First-principles data

A neutral antimony monovacancy (V_{Sb}) (site 1 of 2) in In3 P1 Sb2 (space group P3m1) (24 atoms per supercell) was studied in PBE, where its mean radial displacement of the defect's first coordination shell (positive outward) equals -0.215 angstrom and its maximum host-atom displacement equals 0.991 angstrom.